BLYP predicts that the (001) surface of WCr [Imma] (4.3 Å film) (remark: doubtful: it includes the strain energy of another functional's geometry) has a surface energy of 2.41 J/m2.
HSE06 hybrid DFT gives HfZr2N (0 1 0) [Immm, No. 71] (t_film = 8.8 Å) (remark: doubtful: it includes the strain energy of another functional's geometry) a surface energy of 1.80 J/m2.
MEAM (force field) predicts that FePd5 (0 1 0) [Cmmm, No. 65] (t_film = 17.2 Å) has a surface energy of 1.78 J/m2.
r2SCAN+D3(BJ)+SOC predicts that TiTa2WN4 (11-20) [P3m1, No. 156] (t_film = 5.8 Å) (remark: doubtful: it includes the strain energy of another functional's geometry) has a surface energy of 3.48 J/m2.